Computed values

We ran r²SCAN, from the Fermi surface on GdRu2Si (#63) and found that its mean plasma frequency is 2.95 eV.

We ran r²SCAN, from the Fermi surface on RuSi (#62) and found that its mean plasma frequency is 3.47 eV.